Calculated properties

With HSE06, we obtain for V_O–2F complex near the interface of a-SiO2 on a-InGaZnO4 (in the amorphous SiO2, 5.6 Å away from interface 1) (remark: one site in one model; the defect moves or rebonds away from this site) a net spin moment (charge state +2) of 0.00 μB.